First-principles data

triclinic iodine(III) chloride (ICl₃) (P1̄) | LDA | electron band mass 0.70 m0
monoclinic GdSbO₄ (P2/c) | PBEsol (remark: doubtful) | directional harmonic mean hole mass ⟨1/mh*⟩⁻¹ 1.706 m0
Li2SnF6 (P321) | GW (G0W0 from PBEsol) | calculated band-gap energy 9.63 eV
Ta3Mo5 (Imm2) | r²SCAN | density of electronic states g(E) within roughly 0.2 eV on either side of the Fermi level 0.477 states/eV per atom
orthorhombic Ag₃PSe₄ (Pmn2₁) | HSE06 (remark: doubtful: this method may have relaxed the cell to another structure than the given one) | average volume per atom 25.2 Å^3/atom
orthorhombic In₃GaTe₄ (Pmmm), -0.8% uniaxial strain along [010] | PET-OMAD-S (machine-learned potential) | strain energy per atom 0.349 meV/atom | σ (uniaxial, tension positive) -0.503 GPa
cubic TaSn (F4̄3m) | mBEEF | average volume per atom 30.2 Å^3/atom
orthorhombic AuS₂Cl (C222₁), +1% uniaxial strain along [100] | DD-r2SCANH | calculated band-gap energy 1.87 eV
tetragonal ZrNi₂Cd₅ (I4/mmm) | SOGGA | density of electronic states g(E) within roughly 0.2 eV on either side of the Fermi level 0.489 states/eV per atom
triclinic C₂₆H₁₀N₄O₄ (P1̄) | r2SCAN+D3(BJ) (remark: doubtful) | directional harmonic mean hole mass ⟨1/mh*⟩⁻¹ 0.859 m0
monoclinic Al₂Te₅ (C2/m), on the lattice of Tl2Te5 | r²SCAN | calculated band-gap energy 0.00 eV
NbCo4Pt (F-43m), -1.5% biaxial strain in the (001) plane | LDA | strain energy per atom 7.756 meV/atom | mean biaxial stress (tension positive) -7.327 GPa
monoclinic WIr₃Co₂ (C2/m), -2.25% uniaxial strain along [001] | PBEsol | unit-cell parameter a 8.739 angstrom | b-axis length 2.696 angstrom | c-axis length 7.306 angstrom | crystal density 18.53 g/cm³ | mean NN distance 2.599 angstrom | minimum first-shell coordination distance d_min of Ir 2.577 angstrom
cubic CrAg₃Te₄ (P4̄3m), on the lattice of CrAg3Se4 | PBEsol | density of electronic states g(E) within roughly 0.2 eV on either side of the Fermi level 0.398 states/eV per atom | near-EF spin polarization 76.80 % | maximum local spin moment 1.853 Bohr magnetons
orthorhombic Pb₄SSe₂Te (Imma), Imma order with 46% unlike pairs | HSE06 | average volume per atom 30.0 Å^3/atom
monoclinic Cs₂Rb₂Cu₂PAs (Pm) | PBEsol | average volume per atom 30.8 Å^3/atom